Computed values

Task: estimate the r2SCAN+SOC result for NaBa₄Ge₃S₁₀Cl (P6₃).
Answer: hole-band spin splitting 7 meV, VB spin-splitting coefficient α 0.09 eV Å and spin-splitting energy ΔE (CB) 0.00 meV

Q: What does r2SCAN give for Zr6Co5Ru (Cmmm)?
A: The atomic volume is 16.7 Å³/atom.

Task: estimate the r2SCAN result for the dysprosium titanium germanide DyTiGe (P4/nmm).
Answer: mean Bader atomic volume of dysprosium 18.8 Å³, mean Bader atomic volume of titanium 14.4 Å³ and mean Bader atomic volume of germanium 29.6 Å³

Task: estimate the r2SCAN result for YSc2MgPt2 (P-3m1).
Answer: mean Bader atomic volume of yttrium 16.6 Å³, mean Bader atomic volume of scandium 11.7 Å³, mean Bader atomic volume of magnesium 7.0 Å³ and mean Bader atomic volume of platinum 37.8 Å³

Q: What does r2SCAN give for BaCaGe (Pnma)?
A: The Ba 5p orbital occupancy per atom is 6.0, the centre of gravity of the occupied Ba 5p states with respect to the top of the valence band is -13.82 eV, the Ge 4s orbital occupancy per atom is 1.7, the centre of gravity of the occupied Ge 4s states with respect to the top of the valence band is -7.10 eV, the Ge 4p orbital occupancy per atom is 4.4 and the centre of gravity of the occupied Ge 4p states with respect to the top of the valence band is -0.85 eV.

Experiment gives PbTiO3 (P4mm) a refractive index of 2.668 (ceramic, at 633 nm) and an electronic permittivity of 6.25.
Q: What does r2SCAN shifted to the HSE06 gap give for the lead titanium oxide PbTiO₃ (Cc)?
A: The long-wavelength refractive index is 2.31, the high-frequency dielectric constant ε∞ is 5.34, the n(589 nm) is 2.42, the birefringence Δn at long wavelengths is 0.132, the Δn(589 nm) is 0.156 and the reciprocal dispersive power is 16.

Q: What does r2SCAN give for the Mg-Pd-In compound Mg₆PdIn (P4/mmm)?
A: The interband part of Im ε(ω) at a photon energy of 0.5 eV is 123, the interband part of Im ε(ω) at a photon energy of 0.75 eV is 68, the interband part of Im ε(ω) at a photon energy of 1 eV is 45, the interband part of Im ε(ω) at a photon energy of 1.25 eV is 31, the interband part of Im ε(ω) at a photon energy of 1.5 eV is 29 and the interband part of Im ε(ω) at a photon energy of 2 eV is 16.

Task: estimate the r2SCAN result for the lead lanthanum sulfide PbLa₂S₄ (I4̄2d).
Answer: shortest La–S bond length 2.91 angstrom and shortest Pb–S bond length 2.99 angstrom

Q: What does r2SCAN give for the Sc-Co-Al compound ScCoAl₄ (Pmma)?
A: The plasma frequency is 2.32 eV, the root-mean-square Fermi velocity is 3.05 ×10⁵ m/s, the ρ0λ product is 32.1 ×10⁻¹⁶ Ω m², the smallest intraband plasma frequency is 2.27 eV, the ωp,max is 2.38 eV and the electrical resistivity times electron mean free path (ρ·λ) for transport along the best axis is 30.5 ×10⁻¹⁶ Ω m².

Q: What does r2SCAN give for the Sr-Ag-Ga compound Sr₆Ag₂Ga (Fmmm)?
A: The electric field gradient Vzz at Ag is -1.10 ×10²¹ V/m², the Ag-site field-gradient asymmetry parameter is 0.76, the electric field gradient Vzz at Ga is -0.68 ×10²¹ V/m², the Ga-site field-gradient asymmetry parameter is 0.57, the magnitude of CQ(Ga) is 2.83 MHz and the highest NQR transition frequency for Ga is 1.49 MHz.

Q: What does r2SCAN give for the Pd-Cu-Au compound Pd₄Cu₃Au₂ (C2/m)?
A: The lightness (L*) is 82, the a* value is 1, the CIE b* is 6 and the CIELAB chroma C* is 6.

Q: What does r2SCAN+U give for the magnesium iron chromium oxide MgFeCr₄O₈ (Cm)?
A: The hole band mass in a direction inclined at 13° to [001] is 8.2 m_e, the b-axis hole effective mass is 8.4 m_e and the hole effective mass at 13° from the normal to the bc plane is 47 m_e.

Q: What does r2SCAN+rVV10 give for the strontium cerium sulfide Sr₃CeS₇ (Imm2)?
A: The a-axis electron effective mass is 11 m_e and the conduction-band effective mass along c is 42 m_e.

Task: estimate the r2SCAN+rVV10 result for C₃₀H₃₆N₂O₂ (P1̄).
Answer: C 2p orbital occupancy per atom 2.9, centre of gravity of the occupied C 2p states with respect to the top of the valence band -4.71 eV, H 1s orbital occupancy per atom 0.7, centre of gravity of the occupied H 1s states with respect to the top of the valence band -5.26 eV, O 2p orbital occupancy per atom 4.7 and centre of gravity of the occupied O 2p states with respect to the top of the valence band -3.40 eV

Q: What does r2SCAN give for YZrF7 (P21)?
A: The electron density-of-states effective mass is 4.6 m_e, the conduction-band effective DOS at 300 K is 2.5e+20 cm^-3, the CB1–CB2 separation is 0.01 eV, the hole effective mass mp* is 20 m_e, the hole DOS mass mdh is 16 m_e and the effective density of states for holes at T = 300 K is 1.7e+21 cm^-3.

Task: estimate the HSE06 result for the francium mercury fluoride FrHgF₃ (Pm3̄m).
Answer: calculated bandgap energy 2.36 eV